First-principles data

We ran DFT-r2SCAN on MgRuSi in Pnma, #62 and found that its net magnetization is 0.00 μ_B/atom.